trigonal NiNF in P-3m1, No. 164 by r2SCAN+rVV10 shifted to the HSE06 gap → computed absorption onset relative to the band gap 1.07 eV, energy at which direct absorption first reaches 10 per micrometre 2.40 eV, absorption coefficient at 589 nm from direct transitions 0.00 per μm, ideal solar cell efficiency for a 0.5 μm thick absorber with direct absorption only 7.4 %
tetragonal CdIn2F4 in I4/mmm, No. 139 by r2SCAN+rVV10 shifted to the HSE06 gap → computed absorption onset relative to the band gap 0.82 eV, energy at which direct absorption first reaches 10 per micrometre 2.48 eV, absorption coefficient at 589 nm from direct transitions 5.3 per μm, ideal solar cell efficiency for a 0.5 μm thick absorber with direct absorption only 11.5 %